* PdCu3InBi [P-6m2], at 2 GPa: DFT-r2SCAN average volume per atom 16.7 Å^3/atom
* stannite CuZn2InSe4, at 1.5 GPa: DFT-HSE06 calculated lowest direct bandgap 1.378 eV